{"compound": "Ag2MgSiSe3S", "space_group": "Cm, No. 8", "system": "electrons in the conduction band", "method": "HSE06 with spin–orbit coupling", "S (600 K, doping 1e+18 cm⁻³) [μV/K]": -376, "S (600 K, doping 1e+19 cm⁻³) [μV/K]": -190, "S (600 K, doping 1e+20 cm⁻³) [μV/K]": -60}
{"compound": "beta-Al2TiO5", "space_group": "Cmcm", "system": "electrons", "method": "HSE06 with spin–orbit coupling", "S (600 K, doping 1e+18 cm⁻³) [μV/K]": -736, "S (600 K, doping 1e+19 cm⁻³) [μV/K]": -538, "S (600 K, doping 1e+20 cm⁻³) [μV/K]": -344, "S (600 K, doping 1e+21 cm⁻³) [μV/K]": -176}
{"compound": "Mg6SiO8", "space_group": "Fm-3m, No. 225", "system": "electrons in the conduction band", "method": "r2SCAN with spin–orbit coupling", "S (600 K, doping 1e+18 cm⁻³) [μV/K]": -464, "S (600 K, doping 1e+19 cm⁻³) [μV/K]": -270, "S (600 K, doping 1e+20 cm⁻³) [μV/K]": -104}
{"compound": "skippenite (Bi2TeSe2)", "space_group": "R-3m, No. 166", "system": "electrons in the conduction band", "method": "HSE06 with spin–orbit coupling", "S (600 K, doping 1e+18 cm⁻³) [μV/K]": -131, "S (600 K, doping 1e+19 cm⁻³) [μV/K]": -155, "S (600 K, doping 1e+20 cm⁻³) [μV/K]": -76}